{"formula": "HfNbO4", "sg": "P-4m2", "case": "at 1.5 GPa", "xc": "PET-OMat-S (machine-learned potential)", "mean atomic volume [Å3/atom]": 11.0}
{"formula": "Ga2In2SSe3", "sg": "P3m1, no. 156", "case": "+2% (0001) biaxial strain", "xc": "PET-MAD-S 1.6+D3(BJ) (machine-learned potential)", "remark": "without LO-TO splitting", "highest phonon wavenumber at q = 0 (without LO–TO splitting) [cm⁻¹]": 288}
{"formula": "RbAu3S2", "sg": "C2/m", "case": "-2.25% uniaxial strain along [010]", "xc": "DFT-r2SCAN", "mean atomic volume [Å3/atom]": 27.6}
{"formula": "Co2Ni3Si10", "sg": "I4/mmm", "case": "-3% biaxial strain in the (001) plane", "xc": "PET-OMat-S (machine-learned potential)", "mean atomic volume [Å3/atom]": 12.8}
{"formula": "GeO2", "sg": "Pa-3", "xc": "DFT (LDA)", "ν (Hill average)": 0.247, "longitudinal wave speed cL in a polycrystal [km/s]": 8.496, "S-wave velocity of the polycrystalline material [km/s]": 4.924, "Debye temperature ΘD from the average sound velocity [K]": 792.0, "lab value": "GeO2 (amorphous): Poisson's ratio = 0.214 (glass), longitudinal speed of sound = 3510 m/s, Debye temperature = 309 K (low-temperature limit); GeO2 (rutile, P42/mnm): transverse speed of sound = 4.85 km/s (polycrystal)"}
{"formula": "PdPtSi2", "sg": "P2_1/m, no. 11", "xc": "MACE-MPA-0 (machine-learned potential)", "mean atomic volume [Å3/atom]": 15.0}
{"formula": "HfVS4", "case": "sheet, +4% biaxial strain in its plane", "xc": "RPBE", "average DOS within approximately ±0.2 eV of the Fermi level [states/eV per atom]": 0.610, "spin polarisation near the Fermi level [%]": 98.98, "maximum atom-resolved spin moment [Bohr magnetons]": 1.320, "energy relative to the unstrained structure [meV atom⁻¹]": 29.08, "mean normal membrane stress (tension positive) [N/m]": 2.996}
{"formula": "Ca3AsSb", "sg": "Pm-3m", "case": "+2.4% uniaxial strain along [110]", "xc": "PET-OMat-S (machine-learned potential)", "energy relative to the unstrained structure [meV atom⁻¹]": 2.700, "uniaxial stress (tension positive) [GPa]": 1.123}